crystal; system; functional; remark; result
amorphous In-Ga-Zn oxide (In:Ga:Zn = 2:3:1); "Zn atom (bonded to 5 O; 3.92 Å from the defect) at an O vacancy (charge 0; the missing O was bonded to 1 In and 2 Ga; nearest metals Ga at 1.5 Å, In at 1.9 Å, Ga at 2.4 Å, Ga at 3.3 Å and Ga at 3.7 Å)"; r2SCAN; "such values missed their lab check; a learned potential made the glass"; "QCC C_Q for Zn-67 14.0 MHz; asymmetry η_Q of the quadrupole coupling tensor 0.62"
a-GaZnO (Ga:Zn = 2:1); Zn atom (bonded to 4 O at 1.87 to 2.14 Å), quenched structure 4, no defects; LAK on r2SCAN geometries; "such values missed their lab check; a learned potential made the glass"; QCC C_Q for Zn-67 30.6 MHz
amorphous In-Zn oxide (In:Zn = 1:1); "Zn atom (bonded to 4 O; 2.08 Å from the defect) at an O vacancy (charge 0; the missing O was bonded to 2 In and 2 Zn; nearest metals In at 1.7 Å, In at 2.0 Å, Zn at 2.1 Å, Zn at 2.5 Å and In at 3.6 Å)"; r2SCAN; "such values missed their lab check; a learned potential made the glass"; "QCC C_Q for Zn-67 26.3 MHz; asymmetry η_Q of the quadrupole coupling tensor 0.11"
non-crystalline In–Ga–Zn oxide with [In]:[Ga]:[Zn] = 2:1:3; "Zn atom (bonded to 4 O; 3.27 Å from the defect) at an O vacancy (charge 0; the missing O was bonded to 3 In and 1 Zn; nearest metals In at 1.9 Å, Zn at 2.3 Å, In at 2.4 Å, In at 2.5 Å and Zn at 2.8 Å)"; HSE06 on r2SCAN geometries; "such values missed their lab check; a learned potential made the glass; it may ionize in a larger cell; the sign means little, as η is near 1"; QCC C_Q for Zn-67 24.9 MHz
a-GaZnO (Ga:Zn = 1:5); "Zn atom (bonded to 4 O; 3.90 Å from the defect) at an O vacancy holding two H (charge +2; as one H on metal and a hydroxyl; the missing O was bonded to 4 Zn; nearest metals Zn at 1.9 Å, Zn at 1.9 Å, Zn at 2.3 Å, Zn at 2.9 Å and Zn at 3.1 Å)"; LAK on r2SCAN geometries; "such values missed their lab check; a learned potential made the glass"; QCC C_Q for Zn-67 -42.6 MHz
non-crystalline In–Ga–Zn oxide with [In]:[Ga]:[Zn] = 4:1:1; "Zn atom (bonded to 4 O; 3.76 Å from the defect) at an O vacancy holding one H (charge +1; as H on metal; the missing O was bonded to 3 In; nearest metals In at 2.1 Å, In at 2.2 Å, In at 2.2 Å, In at 3.0 Å and In at 3.5 Å)"; LAK on r2SCAN geometries; "such values missed their lab check; a learned potential made the glass"; QCC C_Q for Zn-67 23.0 MHz
non-crystalline In–Ga–Zn oxide with [In]:[Ga]:[Zn] = 1:4:1; Zn atom (bonded to 5 O at 2.00 to 2.31 Å), quenched structure 3, no defects; LAK on r2SCAN geometries; "such values missed their lab check; a learned potential made the glass"; QCC C_Q for Zn-67 27.6 MHz
non-crystalline In–Ga–Zn oxide with [In]:[Ga]:[Zn] = 1:3:6; "Zn atom (bonded to 3 O; to 4 O without the defect; 1.80 Å from the defect) at an O vacancy (charge 0; the missing O was bonded to 4 Zn; nearest metals Zn at 1.6 Å, Zn at 1.8 Å, Zn at 1.9 Å, Zn at 2.6 Å and Ga at 3.5 Å)"; LAK on r2SCAN geometries; "such values missed their lab check; a learned potential made the glass"; QCC C_Q for Zn-67 17.5 MHz
a-InZnO (In:Zn = 1:3); Zn atom (bonded to 4 O at 1.95 to 2.07 Å), quenched structure 7, no defects; LAK on r2SCAN geometries; "such values missed their lab check; a learned potential made the glass"; QCC C_Q for Zn-67 -20.5 MHz
a-InZnO (In:Zn = 1:2); "Zn atom (bonded to 4 O; 3.82 Å from the defect) at interstitial H (charge -1; as a hydroxyl; nearest metals Zn at 2.2 Å, Zn at 2.4 Å, Zn at 2.5 Å, In at 2.7 Å and In at 2.7 Å)"; HSE06 on r2SCAN geometries; "such values missed their lab check; a learned potential made the glass; metals trap two of the electrons, and in HSE06 such forms are almost never as stable as charge +1; includes a lasting rearrangement of the glass; the sign means little, as η is near 1"; QCC C_Q for Zn-67 23.2 MHz
amorphous In-Ga-Zn oxide (In:Ga:Zn = 5:1:6); Zn atom (bonded to 4 O at 1.97 to 2.03 Å), defect-free, quenched sample 6; r2SCAN with semicore states; "such values missed their lab check; a learned potential made the glass"; QCC C_Q for Zn-67 -8.8 MHz
a-InZnO (In:Zn = 1:5); Zn atom (bonded to 4 O at 1.94 to 2.02 Å) (the higher in coupling of 2 such), quenched structure 4, no defects; LAK on r2SCAN geometries; "such values missed their lab check; a learned potential made the glass; the sign means little, as η is near 1"; QCC C_Q for Zn-67 22.3 MHz